ordered TiTa₂.₅Nb₀.₅ (I4/mmm, tetragonal), neutral antisite Nb on the Ti sublattice, 32-site supercell / HSE06 / density of states within about 0.4 eV of the Fermi level 1.187 states/eV per atom
IrNi₃CuAl₅ (P4mm, tetragonal), neutral vacancy on the Ni sublattice (next to 8 Al), 40-site supercell / r²SCAN+rVV10 / density of states within about 0.4 eV of the Fermi level 0.304 states/eV per atom
MgHfTiAg (Cmm2, orthorhombic) / r²SCAN / density of states within about 0.4 eV of the Fermi level 0.597 states/eV per atom / shear modulus (Hill average) 48.09 GPa / Young's modulus (Hill average) 121.9 GPa / Poisson's ratio (Hill average) 0.267 / longitudinal speed of sound in a polycrystal 4.431 km/s / transverse speed of sound in a polycrystal 2.498 km/s
V₃Mo₅N₈ (P2/m, monoclinic), neutral vacancy on the Mo sublattice (site 1 of 4), 32-site supercell / PBEsol / density of states within about 0.4 eV of the Fermi level 0.440 states/eV per atom